Computed values

* Si, Ge-vacancy complex (Ge_Si–V_Si), q = 0: r2SCAN (remark: such values missed their lab check; the ground state's spin is unsure; one k-point can split like atoms by about 0.3 eV; the frozen core may make Si's shifts 10 to 20% too large) initial-state Si 2p core-level binding energy shift relative to the pristine crystal for an atom 2.5 Å from the defect center 0.38 eV, initial-state Si 2p BE shift vs. pristine bulk (one atom at 2.7 Å from the defect center, lower-valued of 2 distinct environments there) 0.35 eV, Si 2p BE(defective) − BE(pristine), initial state only, single atom, higher-valued of 2 kinds of site at 2.7 Å from the defect centre 0.53 eV, initial-state Si 2p core-level binding energy shift relative to the pristine crystal for an atom 3.0 Å from the defect center 0.23 eV, initial-state Si 2p core-level shift (CLS) in binding energy vs. pristine bulk, mean over 2 atoms 3.1 Å from the defect centre -0.07 eV, initial-state Si 2p core-level shift (CLS) in binding energy vs. pristine bulk, mean over 2 atoms 3.7 Å from the defect centre 0.23 eV
* beta-Si3N4 (space group P63/m), C on N's site next to C on Si's site, charge -3, on the N site with 3 Si at 1.73 to 1.74 Å: r2SCAN (remark: such values missed their lab check; the frozen core may make Si's shifts 10 to 20% too large) initial-state Si 2p BE shift vs. pristine bulk (one atom at 2.4 Å from the defect center, lower-valued of 2 distinct environments there) -2.04 eV, Si 2p BE(defective) − BE(pristine), initial state only, single atom, higher-valued of 2 kinds of site at 2.4 Å from the defect centre -1.97 eV, initial-state Si 2p core-level binding energy shift relative to the pristine crystal for an atom 2.6 Å from the defect center -1.56 eV, initial-state Si 2p core-level binding energy shift relative to the pristine crystal for an atom 2.7 Å from the defect center -1.12 eV, initial-state Si 2p core-level binding energy shift relative to the pristine crystal for an atom 3.2 Å from the defect center -2.26 eV, initial-state Si 2p core-level binding energy shift relative to the pristine crystal for an atom 3.3 Å from the defect center -1.09 eV
* alpha-quartz SiO2 (space group P3221), C on Si's site next to interstitial Li, charge -1: r2SCAN (remark: such values missed their lab check) initial-state Si 2p core-level binding energy shift relative to the pristine crystal for an atom 3.2 Å from the defect center -0.52 eV, initial-state Si 2p core-level binding energy shift relative to the pristine crystal for an atom 3.3 Å from the defect center -2.17 eV, initial-state O 1s core-level binding energy shift relative to the pristine crystal for an atom 3.5 Å from the defect center -1.29 eV, initial-state O 1s BE shift vs. pristine bulk (one atom at 3.6 Å from the defect center, lower-valued of 2 distinct environments there) -0.75 eV, O 1s BE(defective) − BE(pristine), initial state only, single atom, higher-valued of 2 kinds of site at 3.6 Å from the defect centre -0.67 eV, initial-state O 1s core-level binding energy shift relative to the pristine crystal for an atom 3.7 Å from the defect center -1.20 eV
* zinc-blende SiGe (space group F-43m), Hg on Si's site, an ordered alloy, charge -2: r2SCAN (remark: such values missed their lab check; one k-point can split like atoms by about 0.3 eV; the frozen core may make Si's shifts 10 to 20% too large) initial-state Si 2p core-level shift (CLS) in binding energy vs. pristine bulk, mean over 6 atoms 3.9 Å from the defect centre -0.57 eV, initial-state Si 2p core-level shift (CLS) in binding energy vs. pristine bulk, mean over 5 atoms 4.0 Å from the defect centre -0.57 eV
* 4H-SiC, B–O complex (B_Si–O_i), 4H structure, charge state -1, at the silicon site coordinated by 4 carbon atoms at 1.89 to 1.90 Å: r2SCAN (remark: such values missed their lab check) Si 2p BE(defective) − BE(pristine), initial state only, single atom, higher-valued of 2 kinds of site at 3.1 Å from the defect centre -0.50 eV, initial-state C 1s core-level shift (CLS) in binding energy vs. pristine bulk, mean over 2 atoms 3.2 Å from the defect centre -0.38 eV, initial-state Si 2p core-level shift (CLS) in binding energy vs. pristine bulk, mean over 2 atoms 3.4 Å from the defect centre -0.53 eV
* sinoite (Si2N2O), C–H complex (C_N–H_i), q = 0: r2SCAN (remark: such values missed their lab check; the frozen core may make Si's shifts 10 to 20% too large) initial-state Si 2p core-level shift (CLS) in binding energy vs. pristine bulk, mean over 3 atoms 2.0 Å from the defect centre -0.30 eV, initial-state Si 2p core-level binding energy shift relative to the pristine crystal for an atom 4.2 Å from the defect center 0.09 eV, initial-state Si 2p core-level binding energy shift relative to the pristine crystal for an atom 4.5 Å from the defect center -0.08 eV
* zircon-type HfSiO4, Al incorporated on the Si sublattice, q = -1: r2SCAN (remark: such values missed their lab check; the frozen core may make Si's shifts 10 to 20% too large) initial-state Si 2p core-level binding energy shift relative to the pristine crystal for an atom 3.6 Å from the defect center -0.27 eV